Simulation summary

[PBE] Mn2Fe2Ni7Pt5 in I-42m: magnetization M = 1.23 μB per atom
[PBEsol0] HfTiV2O8 in Pm: magnetization M = 0.17 μB per atom